First-principles data

Crystal  Space group  Case  Method  Result
AuGaO2  P63/mmc  -  HSE06 hybrid DFT  lowest optical phonon frequency at Γ (imaginary shown as negative) 50.55 1/cm
ZrAgGa5  P4/mmm  -  PET-OMat-S (machine-learned potential)  lowest optical phonon frequency at Γ (imaginary shown as negative) 46.93 1/cm
La4PtIn3  Pmm2  -  HSE06 hybrid DFT  lowest optical phonon frequency at Γ (imaginary shown as negative) -31.02 1/cm
In4NP2Sb  P3m1  -  GGA-PBEsol  lowest optical phonon frequency at Γ (imaginary shown as negative) 28.57 1/cm
ordered TiMoSe2.5Te1.5  P3m1  ε_biax = +1% in the (0001) plane  rVV10  lowest optical phonon frequency at Γ (imaginary shown as negative) 12.07 1/cm
ordered AlAs0.2Sb0.8  R3m  ε_biax = -2.4% in the (0001) plane  GGA-PBEsol  lowest optical phonon frequency at Γ (imaginary shown as negative) 35.99 1/cm; mean κ_lat (T = 300 K) 23.24 W/mK; 300 K lattice thermal conductivity (LTC) transverse to the c axis 24.46 W/mK; average lattice thermal conductivity of the isotopically pure crystal at 300 K 23.57 W/mK
Hf2CSe  R3m  -  MACE-MPA-0 (machine-learned potential)  lowest optical phonon frequency at Γ (imaginary shown as negative) 105.2 1/cm
HgMg2S2Se  R3m  -  GGA-PBEsol  lowest optical phonon frequency at Γ (imaginary shown as negative) 33.74 1/cm
CsKHgF6  P3m1  -  PET-MAD-S 1.6 (machine-learned potential)  lowest optical phonon frequency at Γ (imaginary shown as negative) 56.12 1/cm
NaLiAg2HfS4  P-42m  ε_biax = +2% in the (001) plane  GGA-PBEsol  lowest optical phonon frequency at Γ (imaginary shown as negative) 45.12 1/cm; average ε_∞ 4.460; zero-frequency electronic refractive index (directional average) 2.112; linear birefringence (e-ray index minus o-ray index) -0.228
TaTiMo3  I4mm  -  EAM (force field)  lowest optical phonon frequency at Γ (imaginary shown as negative) 111.0 1/cm
Mo2TiSe6  C2/m  -  r²SCAN+rVV10  lowest optical phonon frequency at Γ (imaginary shown as negative) 32.55 1/cm